Y3InO6 (Pc) by DFT-PBEsol (remark: doubtful) -> hole conductivity effective mass (directional harmonic mean) 2.444 m_e
Al₂InP₂As (P3m1) by DFT (LDA) -> hole conductivity effective mass (directional harmonic mean) 0.236 m_e
NaLiGa2Te4 (I-4) by DFT (LDA) -> hole conductivity effective mass (directional harmonic mean) 0.360 m_e
ZnMg₄O₅ (C2/m) by DFT-PBE -> hole conductivity effective mass (directional harmonic mean) 1.160 m_e
Ag₄K₃CsO₄ (Imm2) by AM05 (remark: doubtful) -> hole conductivity effective mass (directional harmonic mean) 2.548 m_e
InTe (P6̄m2), atomically thin sheet, layer number N = 1 by SCAN -> hole conductivity effective mass (directional harmonic mean) 3.328 m_e
NbYO₄ (P2/c) by DFT (LDA) -> hole conductivity effective mass (directional harmonic mean) 1.691 m_e
SnSi₂GeO₈ (Pmmm) by DFT-PBE -> hole conductivity effective mass (directional harmonic mean) 1.563 m_e
Ga4B2Sb3P3 (P1) by DFT-r2SCAN (remark: doubtful: the gap is so narrow that the bands may be inverted) -> hole conductivity effective mass (directional harmonic mean) 0.185 m_e
Mg₂Na₄SeS₃ (Fmm2) by DFT-PBEsol (remark: doubtful) -> hole conductivity effective mass (directional harmonic mean) 1.173 m_e
In₂TeSe (R3m), atomically thin sheet, layer number N = 1 by DFT (LDA) -> hole conductivity effective mass (directional harmonic mean) 0.208 m_e
SnTiCd₂O₆ (R3) by DFT-PBEsol -> hole conductivity effective mass (directional harmonic mean) 1.242 m_e
CsRb3Pt2Cl12 (P-4m2) by DFT-r2SCAN (remark: doubtful) -> hole conductivity effective mass (directional harmonic mean) 2.944 m_e
Ag₂Cd₂AsPO₈ (Amm2) by DFT-PBEsol -> hole conductivity effective mass (directional harmonic mean) 1.944 m_e, maximum zone-centre phonon frequency ω_max of the modelled cell 990.1 1/cm, mixing energy relative to CdAgPO₄ and CdAgAsO₄ in the Cmcm structure 4.955 meV atom⁻¹
alpha-MoO₃ (Pnma), atomically thin sheet, layer number N = 1 by rev-vdW-DF2 -> hole conductivity effective mass (directional harmonic mean) 1.194 m_e
V₂NbTaSe₁₀ (Cm) by PBE+D3(BJ) (remark: doubtful: the gap is so narrow that the bands may be inverted) -> hole conductivity effective mass (directional harmonic mean) 1.553 m_e
3R-MoSe2 (R3m), sheet, 2 layers by DFT (LDA) -> hole conductivity effective mass (directional harmonic mean) 1.320 m_e
Al4Sb3As (P-43m) by PBE+D3(BJ) -> hole conductivity effective mass (directional harmonic mean) 0.184 m_e
AlScGa₂O₆ (P1) by r2SCAN+rVV10 -> hole conductivity effective mass (directional harmonic mean) 3.986 m_e, mixing energy relative to GaAlO₃ and GaScO₃ in the Cm structure 3.055 meV atom⁻¹
Mo₂W₂SeSTe₆ (Pm) by rev-vdW-DF2 -> hole conductivity effective mass (directional harmonic mean) 2.636 m_e, mixing energy relative to WMoSeTe₃ and WMoSTe₃ in the Pm structure -2.122 meV atom⁻¹
W3MoS7Te (Cm), sheet, 1 layer by DFT (LDA) -> hole conductivity effective mass (directional harmonic mean) 0.819 m_e
HfZrCl8 (P2) by TASK (remark: doubtful) -> hole conductivity effective mass (directional harmonic mean) 2.376 m_e
Ni₄LuY₃Sb₄ (P4̄3m) by DFT-r2SCAN -> hole conductivity effective mass (directional harmonic mean) 0.222 m_e, maximum zone-centre phonon frequency ω_max of the modelled cell 209.0 1/cm, mixing energy relative to LuNiSb and YNiSb in the F4̄3m structure 2.34 meV atom⁻¹
Zr₃Hf₃Si₂O₁₆ (F222) by DFT-PBEsol (remark: doubtful) -> hole conductivity effective mass (directional harmonic mean) 2.751 m_e
BiSbS3 (Cm), sheet, 1 layer by DFT (LDA) -> hole conductivity effective mass (directional harmonic mean) 1.359 m_e
MoW₂S₅Te (Cm) by PBE+D3(BJ) -> hole conductivity effective mass (directional harmonic mean) 0.819 m_e
AgCs₂SbCl₆ double perovskite (Fm3̄m) by PBEsol+D3 -> hole conductivity effective mass (directional harmonic mean) 0.346 m_e
WMoS3Se (Cm), sheet, 2 layers by GLLB-SC -> hole conductivity effective mass (directional harmonic mean) 1.177 m_e
Ga₂AlIn₃P₅As (P1) by WC -> hole conductivity effective mass (directional harmonic mean) 0.145 m_e
WSTe (R3m), atomically thin sheet, layer number N = 1 by PBE+D3(BJ) -> hole conductivity effective mass (directional harmonic mean) 8.297 m_e
Al₆SbAs₅ (P31m) by DFT-PBEsol -> hole conductivity effective mass (directional harmonic mean) 0.263 m_e, G_H 35.93 GPa, E_Hill 91.77 GPa, maximum zone-centre phonon frequency ω_max of the modelled cell 356.3 1/cm, mixing energy relative to AlSb and AlAs in the P63mc structure 11.08 meV atom⁻¹
AlSe (C2/m), atomically thin sheet, 4 monolayers by rev-vdW-DF2 -> hole conductivity effective mass (directional harmonic mean) 0.890 m_e